DFT results

The reaction aniline → NHPh* + H* (by N-H scission, opening one of the surface's Si-N bonds) on β-Si3N4(0001) with 6.0 OH and 6.0 NH per nm² (1.50 nm² cell) was studied in r²SCAN+rVV10 (remark: the slab has a lower form), where its length of the new H-N bond in the product equals 1.02 Å and its length of the new N-Si bond in the product equals 1.73 Å.
the gas-phase dissociative ionization e⁻ + ZrH(NHMe)3 → Zr(NHMe)3 + H⁺ + 2 e⁻ was studied in B2GP-PLYP-D3(BJ)//ωB97X-D3(BJ) (remark: not checked against measurements), where its thermochemical threshold energy at 0 K equals 16.71 eV.
Within r2SCAN, an O atom (bonded to 1 In, 1 Ga and 2 Zn; to 1 In, 1 Ga and 1 Zn without the defect; 3.79 Å from the defect) at an O vacancy (charge +2; the missing O was bonded to 1 In, 1 Ga and 1 Zn; nearest metals In at 2.1 Å, Ga at 2.3 Å, Zn at 2.4 Å, In at 3.0 Å and In at 3.4 Å) in amorphous InGaZnO4 (remark: not checked against measurements; a learned potential made the glass; without the cell's charged background, about 0.2 eV higher per unit of positive charge; with the core hole its sign may differ) is found to have an initial-state O 1s binding-energy shift (relative to its element's mean in the defect-free film) of 0.22 eV and an initial-state O 1s binding-energy shift (relative to the same atom without the defect) of -0.05 eV.
r-TiO2 (rutile phase) (film orientation: (111), strain: 50% of full match to MoO2, space group: C2/c, axes: ideal rutile cell with a ≤ b, single domain, temperature: 0 K, fixed strain) was studied in r²SCAN+rVV10 with PBEsol's Born charges and ε∞ (remark: this method missed its lab check; undoped rutile TiO2 comes out much too soft), where its permittivity between fields of ±1 MV/cm (normal to the film) equals 165, its polarization induced by 1 MV/cm (normal to the film) equals 14.54 μC/cm² and its energy density stored at 1 MV/cm (normal to the film) equals 6.99 J/cm³.
Within transition-state theory on r²SCAN+rVV10, the reaction Si-C + CH3OH → Si-OCH3 + H-C of one molecule with one Si-C bond in hydrogenated amorphous silicon carbon nitride (SiCN:H) with 39 at.% H (model composition Si36N22C28H54) (attack on Si bonded to 2 N and 2 C, cleaving one 1.92 Å bond to C that carries 1 H and 3 Si, at 93°, 102° and 146° to that bond, site chosen for low TS energy) (remark: not checked against measurements; the glass is a bond-switching model; no tunnelling or back reaction) is found to have a log10 of the prefactor in s⁻¹ (including the zero-point term, 900 °C) of 11.5.
The O PKA in Al2O3 (corundum phase, 190 atoms, 0 K, one run, recoil atom 4-fold coordinated by Al, initial kinetic energy 35.7 eV, directed at ≈3° to [0001] and 49° to the vector toward a coordinating atom, along a line passing 0.3 Å from the O atom 4.3 Å in front) was studied in r²SCAN molecular dynamics, where its potential energy over the perfect crystal's (at 2.74 fs) equals 2.82 eV, its potential energy over the perfect crystal's (at 3.88 fs) equals 5.33 eV, its potential energy over the perfect crystal's (at 5.69 fs) equals 9.92 eV, its potential energy over the perfect crystal's (at 8.42 fs) equals 15.59 eV, its potential energy over the perfect crystal's (at 12.56 fs) equals 17.49 eV and its potential energy over the perfect crystal's (at 18.56 fs) equals 21.99 eV.
A C atom (bonded to 3 H and C; one of 2 alike) of intact adsorbed iPrOH on bare monoclinic HfO2(-111) (coverage 0.76 per nm²) was studied in r²SCAN+rVV10, where its bond length C-H equals 1.09 Å, its bond length C-C equals 1.51 Å and its height above the adsorbate-free surface's top heavy atom equals 3.0 Å.
Within ωB97X-D3(BJ), gaseous SiMeCl⁺ (doublet, cation of: chloro(methyl)silicon) is found to have a Hirshfeld charge on the Si atom of 0.70 e, a Hirshfeld charge on the methyl ligand of 0.18 e, a Hirshfeld charge on the Cl atom of 0.11 e, a Hirshfeld spin population on the Si atom of 0.68, a Hirshfeld spin population on the methyl ligand of 0.20 and a Hirshfeld spin population on the Cl atom of 0.12.
Zinc on a lattice site (Zn_Si) in Si (1×10^20 uncharged defects per cm³, each with 2 unpaired electrons) was studied in r²SCAN + T-matrix and Boltzmann transport (remark: this method missed its lab check; leaves out scattering by the defect's spin or reorientation; rough, as its electronic state depends on the k-points; sensitive to a small gap between the defect's levels), where its mean phonon-defect scattering rate from the mass change alone (1 THz) equals 0.050 ns⁻¹, its mean phonon-defect scattering rate from the mass change alone (1.5 THz) equals 0.29 ns⁻¹, its mean phonon-defect scattering rate from the mass change alone (2 THz) equals 1.2 ns⁻¹, its mean phonon-defect scattering rate from the mass change alone (3 THz) equals 20 ns⁻¹, its mean phonon-defect scattering rate from the mass change alone (4 THz) equals 67 ns⁻¹ and its mean phonon-defect scattering rate from the mass change alone (6 THz) equals 33 ns⁻¹.
Within HSE06 on r²SCAN geometries, LiTaO3 [R3c, no. 161] (structure type LiNbO3, shear plane (0001), shear direction [1-100], other σij = 0) (remark: the same calculation in r2SCAN missed its lab check) is found to have an ideal shear strength (estimated at r2SCAN's peak strain) of 7.59 GPa.
Silicon substituting for zinc (Si_Zn) in ZnO (in the q = +2 charge state) was studied in r2SCAN, where its distance from Si to O (the 4 nearest O) equals 1.66 Å and its stretching force constant between Si and O (the 4 nearest O) equals 18.6 eV/Å².
Within a mean-field microkinetic model on optB88-vdW//rev-vdW-DF2 (worse than guessing on published processes), CoH(PF3)4/SiHCl3/H2 thermal ALD of CoSi (dosed in that order) on Co/Si-terminated CoSi(100) (doses: 10 Pa for 2 s then 100 Pa for 10 s then 100 Pa for 10 s, with 5 s purges) (remark: this model missed its lab check; growth from the precursor alone may be false; etching, with solid Co2P favoured; that may be false, as this functional puts deposition too far uphill; etching may be this functional's error) is found to have a net Co growth per cycle (400 °C) of -3.1 atoms/nm² and a net Si growth per cycle (400 °C) of -3.1 atoms/nm².
Within r²SCAN + a Boltzmann size-effect model, alpha-MoSi2 [I4/mmm] ((100) top surface, current along [010], single crystal with fully diffuse surfaces) (remark: not checked against measurements; its bulk resistivity comes from a calculation that missed its lab check) is found to have a square-wire resistivity at 295 K (5 nm wide) of 105 μΩ cm, a square-wire resistivity at 295 K (10 nm wide) of 64.3 μΩ cm and a square-wire resistivity at 295 K (20 nm wide) of 42.1 μΩ cm.
wz-AlN with In on 16.7% of all cation sites, ordered into alternate cation layers along c (σ = 0, Al40In8N48 supercell) was studied in LDA, where its longitudinal sound speed along c at open circuit equals 9.52 km/s.
Within CCSD(T)//ωB97X-D3(BJ), the gas-phase dissociative electron attachment e⁻ + CH3CF3 → CF3CH2⁻ + H (parent molecule: 1,1,1-trifluoroethane) (remark: not checked against measurements) is found to have a thermochemical threshold energy at 0 K of 3.08 eV.
the gas-phase reaction V(O)Et3 → V(O)HEt2 + C2H4 was studied in ωB97M-V//PBE0-D3(BJ) (remark: not checked against measurements), where its reaction enthalpy at 298 K equals 118.1 kJ/mol, its Gibbs energy of reaction at 298 K and 1 bar equals 83 kJ/mol, its Gibbs energy of reaction at 500 K and 1 bar equals 57 kJ/mol and its Gibbs energy of reaction at 700 K and 1 bar equals 31 kJ/mol.